First-principles data

| Crystal | Symmetry | System | Theory | Atomic volume [Å³/atom] |
|---|---|---|---|---|
| orthorhombic K2CsBr3 | Immm, No. 71 | pressurized to 2 GPa | rev-vdW-DF2 | 36.5 |